Q: What does PBE0 give for CaSn3Ta4O14 (R-3m) (remark: doubtful: it includes the strain energy of another functional's geometry)?
A: The energy relative to the composition-weighted average of Ca2Ta2O7 and Sn2Ta2O7 in their Fd-3m forms is -3.576 meV atom⁻¹.